Calculated properties

We ran PBE0-D3(BJ)/SMD//B3LYP-D4 on the aqueous Al(NH2)2(NH3)-NHAl(NH2)2(NH3) + H3PO4 reaction (Al–N cleavage, AlN cluster model) (3 additional explicit waters, etchant concentration 1 mol/L, via initial coordination of the entering group to the metal) (remark: this method missed its lab check; the metal has fewer neighbors than in many solids, so may react far more easily than its film; the metal may hold too few waters; ωB97M-V's barriers on metals are below measured ones; forms with a further bridge, which can be much lower, were left out) and found that its Δ‡G at 25 °C (greatest increase from the reactants or any preceding local minimum) is 50.7 kJ/mol and its log10 of the Eyring rate constant per bond (s⁻¹) at 25 °C and 1 M etchant is 3.9. When Si-C bond scission in Si(OSiH3)(OH)2-CH3 (low-k SiCOH cluster model) by aqueous OH⁻ in the presence of N(CH3)4⁺ (3 additional explicit water molecules, 1 M preassociated etchant, associative pathway) is calculated with ωB97M-V/SMD//B3LYP-D4 (remark: this method missed its lab check; B3LYP-D4 and ωB97M-V disagree, so the saddle may be misplaced), the Δ‡G at 25 °C (greatest increase from the reactants or any preceding local minimum) is 131.2 kJ/mol and the log10 of the Eyring rate constant per bond (s⁻¹) at 25 °C and 1 M preassociated etchant is -10.2. When hydrolytic cleavage of the indium–oxygen bond of the In2O3 model compound In(OH)2(H2O)-OIn(OH)2(H2O) by H3O⁺ in aqueous acid (reactants plus 3 explicit H2O, etchant conc. 1 M, hydrolysis route) is calculated with ωB97M-V/SMD//B3LYP-D4 (remark: this method missed its lab check; the metal has fewer neighbors than in many solids, so may react far more easily than its film; the metal may hold too few waters; ωB97M-V's barriers on metals are below measured ones; forms with a further bridge, which can be much lower, were left out), the Δ‡G at 25 °C (greatest increase from the reactants or any preceding local minimum) is 43.7 kJ/mol and the log10 of the Eyring rate constant per bond (s⁻¹) at 25 °C and 1 M etchant is 5.1. When the aqueous cleavage of the Si-P bond of Si(OH)3-PH2 (a cluster model of phosphorus-doped silicon) by HF (3 additional explicit water molecules, 1 M etchant, associative mechanism) is calculated with LC-ωPBE-D3(BJ)/SMD//B3LYP-D4 (remark: this method missed its lab check), the Δ‡G at 25 °C (greatest increase from the reactants or any preceding local minimum) is 61.1 kJ/mol and the log10 of the Eyring rate constant per bond (s⁻¹) at 25 °C and 1 M etchant is 2.1. When the aqueous cleavage of the Si-O bond of Si(OSiH3)(OH)F-OSiH3 (a cluster model of SiO2) by two HF (3 further explicit waters, etchant at 1 mol/L, its parts already together, associative path) is calculated with PBE0-D3(BJ)/SMD//B3LYP-D4 (remark: this method missed its lab check), the Δ‡G at 25 °C (greatest increase from the reactants or any preceding local minimum) is 54.0 kJ/mol and the log10 of the Eyring rate constant per bond (s⁻¹) at 25 °C and 1 M preassociated etchant is 3.3. When B–O bond breaking by OH⁻(aq) in the B(OH)2-OSi(OH)3 cluster model of borosilicate glass (2 additional explicit water molecules, 1 M etchant, associative mechanism) is calculated with LC-ωPBE-D3(BJ)/SMD//B3LYP-D4 (remark: this method missed its lab check), the Δ‡G at 25 °C (greatest increase from the reactants or any preceding local minimum) is 56.1 kJ/mol and the log10 of the Eyring rate constant per bond (s⁻¹) at 25 °C and 1 M etchant is 3.0. We ran PBE0-D3(BJ)/SMD//B3LYP-D4 on the cleavage of the Ta–O bond by aqueous F⁻ in the TaO(OH)2-OTaO(OH)2 cluster model of Ta2O5 (6 additional explicit waters, etchant concentration 1 mol/L, via initial coordination of the entering group to the metal) (remark: this method missed its lab check; the metal has fewer neighbors than in many solids, so may react far more easily than its film; the metal may hold too few waters; ωB97M-V's barriers on metals are below measured ones; forms with a further bridge, which can be much lower, were left out) and found that its Δ‡G at 25 °C (greatest increase from the reactants or any preceding local minimum) is 44.6 kJ/mol and its log10 of the Eyring rate constant per bond (s⁻¹) at 25 °C and 1 M etchant is 5.0. We ran PBE0-D3(BJ)/SMD//B3LYP-D4 on Mo–O bond cleavage in MoO2(OH)-OMoO2OH (a cluster model of MoO3) by HF2⁻ in aqueous solution (4 additional explicit waters, etchant concentration 1 mol/L, via initial coordination of the entering group to the metal) (remark: this method missed its lab check; the metal has fewer neighbors than in many solids, so may react far more easily than its film; the metal may hold too few waters; ωB97M-V's barriers on metals are below measured ones; forms with a further bridge, which can be much lower, were left out) and found that its Δ‡G at 25 °C (greatest increase from the reactants or any preceding local minimum) is 27.5 kJ/mol and its log10 of the Eyring rate constant per bond (s⁻¹) at 25 °C and 1 M etchant is 8.0. When the aqueous oxidation of the Si-Sb bond of SiH2(OH)-SbH2 (a cluster model of antimony-doped silicon) by HO2⁻ (3 additional explicit water molecules, 1 M etchant, stepwise oxidation) is calculated with r²SCAN-D4/SMD//B3LYP-D4 (remark: this method missed its lab check), the effective activation Gibbs energy at 25 °C (maximum rise above the lowest preceding minimum, reactants and off-path minima included) is 36.7 kJ/mol. We ran ωB97M-V/SMD//B3LYP-D4 on the cleavage of the Ge–O bond by aqueous F⁻ in the Ge(OH)-OGeOH cluster model of GeO (3 additional explicit water molecules, 1 M etchant, associative mechanism) (remark: this method missed its lab check; counts from a minimum that may not be reached) and found that its effective activation Gibbs energy at 25 °C (maximum rise above the lowest preceding minimum, reactants and off-path minima included) is 62.7 kJ/mol, its log10 of the Eyring rate constant per bond (s⁻¹) at 25 °C and 1 M etchant is 1.8 and its per-bond log_10(k_TST/L mol⁻¹ s⁻¹) at 25 °C in the dilute limit is 5.6. When H2O attack on the Si-P bond of Si(OH)3-PH2 (P-doped Si cluster model) in aqueous solution, leading to its cleavage (neat H₂O, associative path, 3 added explicit H₂O) is calculated with LC-ωPBE-D3(BJ)/SMD//B3LYP-D4 (remark: this method missed its lab check), the Δ‡G at 25 °C (greatest increase from the reactants or any preceding local minimum) is 95.8 kJ/mol and the log10 of the Eyring rate constant per bond (s⁻¹) in pure water at 25 °C is -4.0. When aq. H2O2 oxidation of Si(GeH3)(SiH3)(OH)-GeH3 (Si-Ge bond, SiGe cluster model) (3 additional explicit water molecules, 1 M etchant, stepwise oxidation) is calculated with PBE0-D3(BJ)/SMD//B3LYP-D4 (remark: this method missed its lab check; ωB97M-V's barriers for Ge and SiGe are far above those from measured etch rates), the Δ‡G at 25 °C (greatest increase from the reactants or any preceding local minimum) is 83.5 kJ/mol and the log10 of the Eyring rate constant per bond (s⁻¹) at 25 °C and 1 M etchant is -1.8. When Si–O bond cleavage in Si(OSiH3)(OH)2-OSiH3 (a cluster model of SiO2) by OH⁻ in aqueous solution (6 additional explicit water molecules, 1 M etchant, associative mechanism) is calculated with ωB97M-V/C-PCM//B3LYP-D4 (remark: this method missed its lab check), the Δ‡G at 25 °C (greatest increase from the reactants or any preceding local minimum) is 63.1 kJ/mol and the log10 of the Eyring rate constant per bond (s⁻¹) at 25 °C and 1 M etchant is 1.7. When the aqueous Si(GeH3)(OH)2-GeH3 + HF reaction (Si–Ge cleavage, SiGe cluster model) (1 M etchant, 2 more waters treated explicitly, associative channel, distinct from the lowest-lying path found) is calculated with ωB97M-V/SMD//B3LYP-D4 (remark: this method missed its lab check; ωB97M-V's barriers for Ge and SiGe are far above those from measured etch rates), the Δ‡G at 25 °C (greatest increase from the reactants or any preceding local minimum) is 69.9 kJ/mol. When wet-chemical scission of the organosilicate low-k model compound Si(CH3)2(OH)–OSi(OH)3 at its Si–O bond by HF combined with H3PO4 in aqueous medium (3 additional explicit water molecules, 1 M preassociated etchant, associative pathway) is calculated with ωB97M-V/C-PCM//B3LYP-D4 (remark: this method missed its lab check), the Δ‡G at 25 °C (greatest increase from the reactants or any preceding local minimum) is 92.9 kJ/mol and the log10 of the Eyring rate constant per bond (s⁻¹) at 25 °C and 1 M preassociated etchant is -3.5. When H3PO4-mediated Ge–O bond cleavage in Ge(GeH3)(OH)2–OGeH3 in water, a cluster model of germanium's native oxide (3 additional explicit water molecules, 1 M etchant, associative mechanism) is calculated with ωB97M-V/C-PCM//B3LYP-D4 (remark: this method missed its lab check), the Δ‡G at 25 °C (greatest increase from the reactants or any preceding local minimum) is 58.5 kJ/mol and the log10 of the Eyring rate constant per bond (s⁻¹) at 25 °C and 1 M etchant is 2.5.